Simulation summary

| Formula | System | Theory | Remark | Log10 of the equilibrium fractional coverage by the intact molecule, ignoring reactions (400 °C) |
|---|---|---|---|---|
| a-SiO₂ with a surface OH coverage of 4.1 per nm² | MoCl5 adsorbed on a full inhibitor layer of butyl(dimethylamino)dimethylsilane (bound by SiMe2(nBu)(NMe2) + H* → SiC6H15* + C2H7N; 2.1 per nm²), less one molecule per cell,, A = 1.45 nm², P = 10 Pa | transition-state theory on rev-vdW-DF2//r2SCAN+rVV10 | not checked against measurements; one patch of a glass that a learned potential made; the slab has a lower form; with estimated vibrations | -8.9 |